crystal  space group  case  functional  remark  result
melt-quenched TiN film of about 5 Å thickness between two fcc Ir(111) crystals  -  E_min of 3 small samples, layers bottom to top, close-packed rows parallel, leads mutually aligned  r2SCAN  this method missed its lab check; a learned potential made the glass; the film has reacted with the leads  unrelaxed work of separation at the weakest rigid cut 4.21 J m⁻²; relaxed separation work at the cut weakest under rigid separation 3.93 J m⁻²; rigid W_sep of the interface between lower Ir and TiN 4.54 J m⁻²; rigid-cut work of separation, TiN/upper Ir 4.59 J m⁻²
the aqueous cleavage of the Ge-Ge bond of Ge(GeH3)(SiH3)(OH)-GeH3 (a cluster model of SiGe) by water  -  3 further explicit waters, in pure water, direct path with no adduct  ωB97M-V/SMD//B3LYP-D4  this method missed its lab check; ωB97M-V's barriers for Ge and SiGe are far above those from measured etch rates  ΔG‡ component at 25 °C from the electronic energy in vacuum 128.7 kJ mol⁻¹; continuum solvation contribution to the Gibbs energy of activation at 25 °C -28.2 kJ mol⁻¹; zero-point correction to the Gibbs free energy barrier at 25 °C -0.9 kJ mol⁻¹; thermal enthalpy contribution to the Gibbs free energy of activation at 25 °C -0.7 kJ mol⁻¹; entropy term (-TΔS) of the free energy barrier at 25 °C 46.0 kJ mol⁻¹
amorphous mixed oxide of indium, gallium and zinc in the atomic proportions 5:1:6  -  O atom (bonded to 2 In and 1 Zn; 2.69 Å from the defect) at an O vacancy holding one H (charge -1; as H on metal; the missing O was bonded to 1 In, 1 Ga and 1 Zn; nearest metals Ga at 1.8 Å, Zn at 2.1 Å, In at 2.7 Å, In at 3.0 Å and Zn at 3.0 Å)  r2SCAN  such values missed their lab check; a learned potential made the glass; it may ionize in a larger cell; metals trap two of the electrons, and in HSE06 such forms are almost never as stable as charge +1; includes a lasting rearrangement of the glass  oxygen-17 quadrupolar coupling C_Q 5.32 MHz; η (EFG) 0.28
amorphous SiBCN with 8% H (modelled as Si28B24N54C8H10)  -  reaction Si-N + NH3 → Si-NH2 + H-N of one molecule with one Si-N bond, lowest found in a search over such bonds  PBE0-D3(BJ) on r²SCAN+rVV10 geometries  barely checked against measurements; the glass is a bond-switching model; this glass's gap and easiest reactions may be those of defects; probably about 0.2 eV too low, to judge by coupled cluster on molecules  barrier height ΔE‡ relative to the infinitely separated molecule and glass -0.74 eV
NiSi2  Fm-3m  unsupported 4.97-nm-thick nanosheet with (111) faces, made, atomic layers: 48, termination: Si on Ni (both surfaces), as-cut outer layer spacing: 0.78 Å, temperature: 300 K, current direction: [10-1], projection: atomic spheres  r2SCAN  -  layer-resolved ballistic conductance fraction (layer 43 from the top, Si plane) 1.1 %; layer-resolved ballistic conductance fraction (layer 44 from the top, Ni plane) 3.5 %; layer-resolved ballistic conductance fraction (layer 45 from the top, Si plane) 0.9 %; layer-resolved ballistic conductance fraction (layer 46 from the top, Si plane) 0.7 %; layer-resolved ballistic conductance fraction (layer 47 from the top, Ni plane) 4.1 %; layer-resolved ballistic conductance fraction (layer 48 from the top, Si plane) 1.8 %
the gas-phase ion-pair formation e⁻ + ZnH(NMe2) → ZnH⁺ + NMe2⁻ + e⁻  -  -  PBE0-D3(BJ)//ωB97X-D3(BJ)  not checked against measurements  thermochemical threshold E_th(0 K) 10.33 eV
bare a-InGaZnO4 surface  -  Cl atom (bonded to Ga of the surface) of reacted SiHCl3 (split into Cl2HSi (on O and Zn) and Cl (on Ga)), adsorbed at a surface density of 0.86 × 10¹⁴ per cm²  r²SCAN ΔSCF on r²SCAN+rVV10 geometries  its lab check passed, but had no case like this; one small patch, and a learned potential made the glass; other products may be lower  Cl 2p3/2 binding energy (referenced to the vacuum level of the adsorbate-free surface, calibrated to one measured line) 204.73 eV
gas-phase dissociation GeF4(NHMe2)⁺ (in loosely held pieces) → GeF4 + HNMe2⁺  -  -  ωB97M-V//ωB97X-D3(BJ)  not checked against measurements  ΔE_diss(0 K) 0.26 eV
the reaction star-C4* → CCC* + C* on Rh(211)  -  star-C4: three bare carbon atoms around a fourth  optB88-vdW//rev-vdW-DF2  not checked against measurements  reaction energy with each species adsorbed separately -1.17 eV
GaN  P63mc  oxygen on the nitrogen sublattice at a threading edge dislocation with b = 1/3⟨11-20⟩, Burgers vector 1/3⟨11-20⟩, line along [0001], glide plane (1-100), core structure: 5/7 ring, one defect per 10.4 Å of line  HSE06 on r²SCAN geometries  the same calculation in r2SCAN missed its lab check in Si  E_b to the dislocation (E_b > 0 attractive), E_F − E_VBM = 1.6 eV 0.95 eV; E_b to the dislocation (E_b > 0 attractive), E_F − E_VBM = 2.8 eV 2.77 eV
an O vacancy near the interface of amorphous HfO2 on amorphous InGaZnO4  -  0.8 Å into the amorphous HfO2 from interface 1, at a site bonded to 1 Ga + 2 Hf + 1 Zn, Fermi level at the VBM of amorphous InGaZnO4, against O2 molecules  HSE06  one site in one model; includes a wider rearrangement of the stack; not converged with the cell's size; not checked against measurements  defect formation energy E_f for q = +1 0.74 eV; defect formation energy E_f for q = 0 3.99 eV
amorphous mixed oxide of indium, gallium and zinc in the atomic proportions 2:1:2  -  O atom (bonded to 1 Ga and 3 Zn at 1.94 to 2.07 Å), defect-free, melt-quenched sample 3  LAK on r²SCAN geometries  such values missed their lab check; a learned potential made the glass  oxygen-17 quadrupolar coupling C_Q -1.62 MHz
layered hexagonal (held flat) ZnO with Mg on 66.7% of the cation sites  -  clamped to the wurtzite phase's (0001) plane at +2% biaxial strain, one quasi-random Mg32Zn16O48 cell  r2SCAN  not checked against measurements  unit-cell edge length a 3.328 Å; lattice constant c 4.421 Å
the Σ9 (111)/(-1-15)[1-10] asymmetric tilt grain boundary in rock-salt MgO  -  -  PBEsol  not checked against measurements  grain-boundary energy, γ_GB 2.273 J m⁻²
Y3Au2  P4/mbm  r2SCAN structure  LAK + Boltzmann transport with a constant mean free path  the same calculation in r2SCAN missed its lab check  single-band carrier concentration at 295 K from the absolute value of the mean R_H 2.83 ×10²² cm⁻³; Hall mobility per nm of mean free path at 295 K 0.908 cm²/Vs
4H-SiC  P63mc  interstitial C next to interstitial O, 4H polytype, charge +2, Cs symmetry, local vibrational mode: the 6th highest of 6 found about its light atoms, in a phonon gap  r2SCAN  further local modes may be missing  mode kinetic energy fraction on the defect O 0.29; kinetic energy fraction of the mode localized on a Si neighbor at 1.74 Å from the defect O 0.22; kinetic energy fraction of the mode localized on a Si neighbor at 1.67 Å from the defect O 0.06; modal kinetic energy fraction (one C at 1.43 Å from the defect C) 0.05; tilt of the defect O atom's oscillation direction away from the c-axis 74 degrees
rutile SnO2  -  Si_Sn, charge +1, spin 1/2, about C2v symmetry, nucleus: Sn with 6 O at 2.06 to 2.09 Å, 4.87 Å from the atom with the most spin, mean of 4 alike  r²SCAN on HSE06 geometries  -  net unpaired spin inside the atomic Voronoi polyhedron 0.000 electrons
H-saturated Si(100)-(2×1) dimer surface, one H per dimer atom  -  reaction Si-H* + CoCp2 → Si-Co(C5H5)* + CpH (ligand exchange on a hydrogen-ended surface), surface cell area 1.18 nm²  r²SCAN+rVV10  not checked against measurements; a spin crossing wasn't calculated  transition-state energy relative to the adsorbed state 1.37 eV; energy of the transition state above the separated reactants 0.84 eV; ΔE‡_rev (referenced to an intermediate) 0.81 eV
hydroxylated m-HfO2(001) at a bridging OH coverage of 7.6 nm⁻²  -  N atom (in C8H25HfN4; bonded to H, 2 C and Hf; donating an H bond to O) of reacted Hf(NMe2)4 (turned into C8H25HfN4 (with H from the slab, on Hf and O)), adsorbed at a surface density of 0.95 × 10¹⁴ per cm²  r²SCAN+rVV10  other products may be lower  bonded N–H distance 1.04 Å; bonded N–C distance 1.47 Å; bonded N–Hf distance 2.35 Å; d(H···O) of the donated H-bond 1.67 Å; height z (z = 0 at the top heavy atom of the adsorbate-free surface) 1.9 Å
the gas-phase ion-pair formation e⁻ + AlMe2(NHMe) → AlMe2⁻ + NHMe⁺ (rearranged) + e⁻  -  -  CCSD(T)//ωB97X-D3(BJ)  not checked against measurements  thermochemical threshold E_th(0 K) 9.38 eV
amorphous In-Zn oxide (In:Zn = 2:1)  -  O atom (neighbours In at 2.10 Å (which has 6 O), In at 2.18 Å (6 O), In at 2.23 Å (6 O); 2.8 Å from the defect) at an O vacancy (charge +1; the missing O was bonded to 3 In; nearest metals In at 2.0 Å, In at 2.1 Å, In at 2.9 Å, In at 3.2 Å and In at 3.7 Å)  r2SCAN  a learned potential made the glass; it may ionize in a larger cell; this form is never the stable one in HSE06  s contribution to the local spin moment in the PAW sphere 0.007 electrons; p-projected spin density integrated over the atomic PAW sphere 0.030 electrons
reaction Ru(tmm)(CO)2* → Ru(tmm)(CO)* + CO* on Ru(10-11)  -  tmm: trimethylenemethane  harmonic transition-state theory on r²SCAN+rVV10//rev-vdW-DF2  the same calculation in rev-vdW-DF2 missed its lab check on barriers  base-10 logarithm of the forward reaction rate constant in s⁻¹ at 200 °C 9.0; base-10 logarithm of the forward reaction rate constant in s⁻¹ at 300 °C 9.9; base-10 logarithm of the forward reaction rate constant in s⁻¹ at 400 °C 10.5; log10 of the reverse rate coefficient in s⁻¹ per surface site at 300 °C, for unit coverages of the reacting species 5.8
fcc Ir  Fm-3m  Cu_Ir–V_Ir, in the most stable geometry along its diffusion pathway  PBEsol  a rival form or path lies close; this method missed its lab check  lowest eigenvalue of the elastic dipole tensor (positive for lattice expansion) -17.2 eV; intermediate eigenvalue of the elastic dipole tensor (positive for lattice expansion) -16.2 eV; largest eigenvalue of the defect force-dipole tensor (positive when the defect expands the lattice) -15.8 eV
Pt3Ti  Pm-3m  glide on (111) with slip vector 1/2[1-10], interplanar spacing 2.26 Å at the slip plane  RPBE on r²SCAN geometries  not checked against measurements  unstable stacking energy, atoms relaxed only perpendicular to the fault plane 707 mJ/m²; GSFE at full slip (normal relaxation only) 334 mJ/m²
antipolar orthorhombic (Pbca) Hf0.5Zr0.5O2 with Sc on 6.25% of the cation sites and F on 3.12% of the anion sites  -  stress-free, one quasi-random Hf15Zr15Sc2O62F2 cell  r²SCAN+rVV10  not checked against measurements  energy above the polar orthorhombic phase (Pca2_1) -15.5 meV per formula unit
Y substituting for Se in free-standing monolayer 1T-PtSe2  -  -  HSE06  depends on the cell's size; the same atoms are lower as another defect; a hybrid suits the metal reservoir poorly; not checked against measurements  formation energy when neutral (from hcp Y and solid Se) -0.32 eV
indium gallium oxide (amorphous, 1 In per 2 Ga)  -  In atom (bonded to 5 O; 2.94 Å from the defect) at interstitial H (charge +1; as a hydroxyl; nearest metals Ga at 2.5 Å, Ga at 2.6 Å, In at 2.7 Å, Ga at 2.7 Å and In at 2.9 Å)  r2SCAN  not checked against measurements; a learned potential made the glass; includes a lasting rearrangement of the glass; without the cell's charged background, about 0.2 eV higher per unit of positive charge; with the core hole its sign may differ  initial-state chemical shift of the In 1s binding energy from its mean in the defect-free film 0.41 eV; initial-state chemical shift of the In 1s XPS binding energy from the same atom's defect-free value 0.14 eV
rhombohedral perovskite LaAlO3  -  Sn_Al, charge +1, atom: O with 1 Al at 1.87 Å, 1 Sn at 2.00 Å and 4 La at 2.51 to 3.02 Å, 2.0 Å from the defect  PBEsol ΔSCF on r²SCAN geometries  such values missed their lab check  O 1s BE shift vs. pristine crystal 0.51 eV
a-Ga2O3  -  Ga atom (bonded to 4 O; 2.01 Å from the defect) at an O vacancy (charge +2; the missing O was bonded to 3 Ga; nearest metals Ga at 1.9 Å, Ga at 2.0 Å, Ga at 2.1 Å, Ga at 2.7 Å and Ga at 2.9 Å)  r2SCAN  such values missed their lab check; a learned potential made the glass  ⁷¹Ga quadrupolar coupling constant C_Q 8.0 MHz; η (EFG) 0.78
surface-bound CHC(CH)N on silicon-terminated CoSi2(111)  -  -  rev-vdW-DF2  -  adsorbate C–N bond length 1.33 Å
Ni_Cu at the (101)[010] symmetric tilt grain boundary in θ-CuAl2  -  A = 0.92 nm² per solute  RPBE  not checked against measurements; a lower structure of the clean boundary exists  Rice-Wang ΔW_sep per solute, most favorable free-surface site on either side of the fracture (< 0 embrittling) 0.09 eV
monoclinic (P21/c) HfO2 with Sn on 12.5% of the cation sites  -  stress-free, one quasi-random Hf28Sn4O64 cell  r²SCAN+rVV10  -  ρ 9.825 g/cm3; effective polar phonon frequency 343 cm^-1